First-principles data

When the (110) surface of Zr6C3N2 (C2/m) (4.7 Å film) is calculated with r2SCAN meta-GGA, the WF is 2.96 eV. We ran DFT (PBEsol) on titanium-site antimony (Sb_{Ti}) in a sheet of Hf2TiSe6 (1/4 substitution) and found that its WF is 5.63 eV. We ran r2SCAN+rVV10 on a Ti2Rh6B(111) slab (Fm-3m) (18.0 Å slab) and found that its WF is 5.32 eV. When a (110)-oriented film of TaOsSb (film thickness ~13 Å, plane indexed on the ordered lattice, P replacing the outermost Sb atoms) is calculated with r2SCAN meta-GGA, the WF is 4.15 eV.